DFT results

With r2SCAN, we obtain for Sb replacing Ta in ferroelectric lithium tantalate (R3c, no. 161) (remark: this charge state isn't settled) a Bader charge on Sb for defect charge state q = +2 of 3.09 e. Calculations on GaSb (F-43m) at 6.25% C occupancy of the Sb site (1.1×10²¹ C atoms per cm³) (without spin-orbit coupling, r2SCAN+rVV10 cell size and shape kept as before doping, periodically spaced neutral dopants) with r2SCAN (remark: not checked against measurements) yield a doping-induced shift of the lowest level of the split conduction band edge of -0.443 eV, a lowest-sublevel spectral weight of the split conduction band minimum (CBM) of 80 %, a ΔE of the second-lowest split CBM level (doped minus undoped) of 1.484 eV and an unfolded spectral weight of the second-lowest component of the split conduction band minimum of 10 %. Calculations on an O atom (bonded to 2 In and 2 Ga; 3.51 Å from the defect) at an O vacancy (charge 0; the missing O was bonded to 1 In, 1 Ga and 2 Zn; nearest metals Zn at 1.7 Å, In at 1.7 Å, Zn at 1.8 Å, Ga at 2.4 Å and Ga at 3.6 Å) in amorphous In-Ga-Zn-O (In:Ga:Zn = 1:4:1) with HSE06 on r2SCAN geometries (remark: such values missed their lab check; a learned potential made the glass) yield a nuclear quadrupole coupling constant C_Q of ¹⁷O of -3.07 MHz. With r2SCAN, we obtain for Tm:HfO2 in the antipolar Pbca phase, 12.5 cation% Tm, with compensating V_O on 3.12% of O sites (stress-free, Hf28Tm4O62 SQS supercell, one configuration) (remark: not checked against measurements) an energy relative to the polar o-phase (Pca2_1) of -3.6 meV per formula unit.